{"compound": "CaMgAg", "space_group": "I4mm", "method": "r2SCAN meta-GGA", "(ρλ)_c [10⁻¹⁶ Ω m²]": 15.95}
{"compound": "YRhPO", "space_group": "P4/nmm", "method": "PBEsol+DMFT", "largest screened d-shell local moment in the paramagnetic phase [μ_B]": 0.120, "highest instantaneous on-site magnetic moment of the d electrons [μ_B]": 1.205, "m*/m_band": 1.113}